First-principles data

According to r2SCAN on HSE06 geometries, the Al_Si-Cl_C associate in 4H-carborundum (4H polytype, charge -1, spin 1/2, on the hexagonal site of C and the quasi-cubic site of Si, about C1 symmetry, nucleus: Si with 4 C at 1.88 to 1.90 Å, 2.65 Å from the atom with the most spin) (remark: rough, as it's sensitive to the k-mesh; the isotropic part lacks core polarization) has an isotropic ²⁹Si hyperfine parameter A_iso of -25.5 MHz and an anisotropic part b of the silicon-29 hyperfine interaction (where A∥ = a + 2b) of -1.04 MHz.
At the DD-PBE0 on HSE06 geometries level, the C_N-Si_N associate in beta-trisilicon tetranitride (P63/m, No. 176) (charge -1, spin 1/2, on the N site with 3 Si at a mean 1.73 Å and the N site with 3 Si at a mean 1.73 Å, about C1 symmetry, nucleus: Si with 1 C at 1.95 Å and 3 Si at 2.11 to 2.19 Å, part of the defect, 2.11 Å from the atom with the most spin) (remark: this charge is never the stable one; the isotropic part lacks core polarization) shows an isotropic ²⁹Si hyperfine parameter A_iso of -46.8 MHz and an anisotropic part b of the silicon-29 hyperfine interaction (where A∥ = a + 2b) of -8.84 MHz.
According to HSE06, Si on Al's site next to Y on Al's site in wurtzite AlN (P63mc) (charge 0, spin 1/2, about C1 symmetry, nucleus: Si with 4 N at 1.76 to 1.87 Å, part of the defect and with the most spin) (remark: the isotropic part lacks core polarization) has an isotropic ²⁹Si hyperfine parameter A_iso of -85.9 MHz and an anisotropic part b of the silicon-29 hyperfine interaction (where A∥ = a + 2b) of -19.3 MHz.
At the DD-PBE0 on HSE06 geometries level, the S_O-O_i associate in alpha-quartz silicon(IV) oxide (P3221, No. 154) (charge +1, spin 1/2, about C1 symmetry, nucleus: Si with 4 O at 1.58 to 1.69 Å, 2.82 Å from the atom with the most spin) (remark: the isotropic part lacks core polarization) shows an isotropic ²⁹Si hyperfine parameter A_iso of 4.27 MHz and an anisotropic part b of the silicon-29 hyperfine interaction (where A∥ = a + 2b) of -0.92 MHz.
According to r2SCAN on HSE06 geometries, the Au_Si-Cr_i associate in diamond cubic elemental silicon (Fd-3m, No. 227) (charge 0, spin 3/2, about C3v symmetry, nucleus: Si with 4 Si at 2.32 to 2.36 Å, 6.0 Å from the atom with the most spin, mean of 3 alike) (remark: may be spin-contaminated; sensitive to the k-mesh; the isotropic part lacks core polarization) has an isotropic ²⁹Si hyperfine parameter A_iso of 3.79 MHz and an anisotropic part b of the silicon-29 hyperfine interaction (where A∥ = a + 2b) of 0.73 MHz.
According to HSE06, the vanadium interstitial in zinc-blende GeSi (an ordered alloy, charge 0, spin 1/2, about C3v symmetry, nucleus: Si with 4 Ge at 2.40 Å, 9.93 Å from the atom with the most spin, mean of 3 alike) (remark: the ground state is unsure; the isotropic part lacks core polarization) has an isotropic ²⁹Si hyperfine parameter A_iso of 6.80 MHz and an anisotropic part b of the silicon-29 hyperfine interaction (where A∥ = a + 2b) of -0.17 MHz.
At the r2SCAN on HSE06 geometries level, Ti_Hf in hafnon (hafnium(IV) silicate) (charge -1, spin 1/2, about D2d symmetry, nucleus: Si with 4 O at 1.61 to 1.63 Å, 3.6 Å from the atom with the most spin, mean of 4 alike) (remark: the isotropic part lacks core polarization) shows an isotropic ²⁹Si hyperfine parameter A_iso of 0.64 MHz and an anisotropic part b of the silicon-29 hyperfine interaction (where A∥ = a + 2b) of 0.29 MHz.